Computed values

formula	symmetry	system	functional	remark	result
H adsorbed on free-standing single-layer SnO	-	-	HSE	such sites, shapes and spins missed their lab check	Bader charge on H (q = 0) 0.56 e; total spin magnetisation (q = -1) 0.0 μ_B; separation between the H atom and its closest neighbour, Sn, for q = -1 1.84 angstrom; height of hydrogen above the surface atomic plane of the 2D layer (charge state -1) 1.11 angstrom; Bader charge on H (q = -1) -0.49 e; total spin magnetisation (q = -2) 1 μ_B
zincblende GaP	#216	H-on-P substitution	r²SCAN	-	hydrogen Bader net charge at a total defect charge of +2 -0.43 e; hydrogen Bader net charge at a total defect charge of 0 -0.41 e; hydrogen Bader net charge at a total defect charge of -1 -0.39 e; hydrogen Bader net charge at a total defect charge of -2 -0.38 e
cubic BAs	F-43m	H on As's site	r²SCAN	-	hydrogen Bader net charge at a total defect charge of -1 -0.60 e
rhombohedral Bi2Te3	#166	H interstitial	r2SCAN+rVV10	-	hydrogen Bader net charge at a total defect charge of +1 -0.07 e; hydrogen Bader net charge at a total defect charge of -1 -0.30 e
ZrO2	P42/nmc	interstitial H	r²SCAN	-	hydrogen Bader net charge at a total defect charge of +1 0.58 e; hydrogen Bader net charge at a total defect charge of -1 -0.53 e